DFT results

With r²SCAN, we obtain for NdCuSn in P63mc an electrons per atom (filled shells, Nd 5d) of 2.3, a band centre from the Fermi level (filled shells, Nd 5d) of -2.42 eV, an electrons per atom (filled shells, Cu 3d) of 9.7, a band centre from the Fermi level (filled shells, Cu 3d) of -3.20 eV, an electrons per atom (filled shells, Sn 5s) of 1.4 and a band centre from the Fermi level (filled shells, Sn 5s) of -7.77 eV.

With r²SCAN+rVV10, we obtain for Tl₂ZrI₂Br₄ in #12 a quadrupole coupling size (Br) of 63.5 MHz and a highest NQR line (Br) of 32.2 MHz.

With r²SCAN + spin-orbit coupling, we obtain for WMoO₆ in #14 a valence spin splitting of 0.00 meV, a valence spin splitting coefficient α of 0.00 eV Å, a conduction spin splitting of 0.00 meV and a conduction spin splitting coefficient α of 0.00 eV Å.

Calculations on CsMgPuTe3 in Cmcm with r²SCAN+rVV10 yield a field gradient Vzz (Cs) of 2.30 ×10²¹ V/m², a field gradient's asymmetry (Cs) of 0.12, a quadrupole coupling size (Cs) of 0.190 MHz, a highest NQR line (Cs) of 0.041 MHz, a field gradient Vzz (Mg) of -0.95 ×10²¹ V/m² and a field gradient's asymmetry (Mg) of 0.00.

With r²SCAN, we obtain for Ti5NbIn4 in P4/mmm a site moments (Nb) of 0.11 μB.

With r²SCAN, we obtain for Ba2As3O6Br in P21/m a nearest neighbours (As–O) of 1.70 Å, a nearest neighbours (Ba–O) of 2.60 Å and a nearest neighbours (Ba–Br) of 3.41 Å.

With r²SCAN, we obtain for SnTaF₇ in #11 an electron mass within layers of 6.5 m_e, an electron density of states mass of 13 m_e, an effective density of conduction states at 300 K of 1.1e+21 per cm³, a distance to the next conduction band of 0.00 eV, a hole mass of 5.1 m_e and a hole mass within layers of 5.0 m_e.

With r²SCAN, we obtain for Ra₂NiN₂ in #139 a net moment of 0.00 μB/atom.

With r²SCAN, we obtain for Ti₄GaSn in #12 a volume of 17.2 Å³/atom.

Calculations on C₂₄H₂₆N₆O₄ in #2 with r²SCAN+rVV10 yield an energy above hull of 181 meV/atom, a cohesive energy of 4.95 eV/atom and a density of 1.49 g/cm³.

Calculations on PdPtZn2 in P4/mmm with r²SCAN yield a bulk modulus of 179 GPa.

With r²SCAN+rVV10, we obtain for C14H14N2O2S2 in P-1 an electron mass (at 8° from the normal to the ab plane) of 3.4 m_e and an electron mass (at 8° from [110]) of 4.6 m_e.

Calculations on L12 CrPt₃ with r²SCAN yield a unscreened plasma energy of free electrons of 4.08 eV, a plasmonic quality −ε1/ε2 at 633 nm of 0.52, a sunlight absorbed by an opaque piece of 29 %, a daylight through a 10 nm film of 17 % and a mean interband ε2 from 800 to 2500 nm of 74.

With r²SCAN+U+rVV10, we obtain for InCrF3 in C2/m a mean spins with what they induce (Cr) of 4 μB.

With r²SCAN, we obtain for Sr₂CaLaPt in #123 a colour CIELAB (L*) of 82, a colour CIELAB (a*) of -3, a colour CIELAB (b*) of 20 and a colour CIELAB (C*) of 20.

With r²SCAN+U+rVV10, we obtain for Tl₆CoCl₈ in #166 a mean Bader charge (Tl) of 0.74 e, a mean Bader charge (Co) of 1.29 e and a mean Bader charge (Cl) of -0.71 e.

Calculations on CrSbBr₆ in #5 with r²SCAN+U+rVV10 yield a band centre from the valence band top (filled shells, Br 4p) of -2.40 eV.

With r²SCAN, we obtain for Hf₂TiPd in #123 an energy of formation of -0.34 eV/atom.

Calculations on Sr2MgCu3Ge4 in P-4m2 with r²SCAN yield a width of hyperbolic range of 0.00 eV and a mean interband ε2 from 800 to 2500 nm of 29.

With r²SCAN+rVV10, we obtain for CoPd₂Se₆ in #12 (remark: elastically unstable) an elastic constant (C44) of 32.2 GPa, an elastic constant (C55) of 10.7 GPa, an elastic constant (C66) of -7.6 GPa, an elastic constant (C15) of -0.8 GPa, an elastic constant (C25) of -18.2 GPa and an elastic constant (C35) of -11.6 GPa.

With r²SCAN+U, we obtain for Cs₃UF₆ in #12 a sizes of spin moments (with spin-orbit coupling, U) of 2.38 μB and a net spin moment (with spin-orbit coupling) of 2.90 μB per formula unit.

Calculations on Zr₂V₃Pt in #194 with r²SCAN yield a quadrupole coupling size (V) of 2.63 MHz and a highest NQR line (V) of 0.540 MHz.

With r²SCAN+rVV10, we obtain for Ba₂Ca₂P₂Se in #139 a mean Bader basin volume (Ba) of 32.9 Å³, a mean Bader basin volume (Ca) of 14.6 Å³, a mean Bader basin volume (P) of 51.4 Å³ and a mean Bader basin volume (Se) of 31.2 Å³.

With r²SCAN, we obtain for Hf₃Pd₃Al₂ in #193 an interband ε2 (0.5 eV) of 61, an interband ε2 (0.75 eV) of 40, an interband ε2 (1 eV) of 32, an interband ε2 (1.25 eV) of 30, an interband ε2 (1.5 eV) of 23 and an interband ε2 (2 eV) of 23.